First-principles data

Within r²SCAN+rVV10, the reaction O-SiMe2(NMe2)* + H2O + H2O → O-SiMe2(OH)* + HNMe2 + H2O (co-reactant's ligand exchange; following O-H* + SiMe2(NMe2)2 → O-SiMe2(NMe2)* + HNMe2; the grafted Si is bonded to one O of the surface) on hydroxylated (101) surface of α-cristobalite SiO$_{2}$, 4.9 OH nm⁻², all single silanols (slab model with a 1.63 nm² lateral cell) (remark: this method missed its lab check on barriers) is found to have a surface reaction barrier from the adsorbed reactant, E$_{act}$ of 0.70 eV, a saddle-point energy relative to the separated reactants of -0.14 eV, an E$_{a}$,rev (from adsorbed products) of 1.12 eV and an energetic span δE, max(E$_{j}$ − E$_{i}$) with state j after state i, desorption included of 0.98 eV.
Within rev-vdW-DF2//r²SCAN+rVV10, the etch step (*Si)GeH(OH)2 + HF(g) + H2O(g) → *SiH + GeHF(OH)2(g) + H2O(g) (HF breaking the last Ge-Si back bond, with H2O as the proton's relay) on Si(111) surface with each topmost Si atom bonded to one H atom (simulation box with 1.15 nm² in-plane area) (remark: r2SCAN+rVV10 missed its lab check on barriers) is found to have an E(TS) − E(adsorbed reactants) of 2.01 eV, a relative TS energy (separated reactants = 0) of 0.90 eV, an E$_{a}$,rev (from adsorbed products) of 1.71 eV and a maximum energy increase from any state to any later state along the reaction path, counting desorption of 2.01 eV.